formula & case & theory & remark & energy of segregation from the slab's innermost layers (negative when energetically favourable) [eV per La] \\
\hline
M-phase (P21/c) HfO₂ (-111) film with 6 layers of metal ions and vacuum on both sides & bare, doped with 1 La for Hf and 1 F for O per 44 Å² cell, dopants in the outermost cation layer & PBEsol on r2SCAN+rVV10 geometries & the same calculation in r2SCAN+rVV10 missed its lab check & -2.548 \\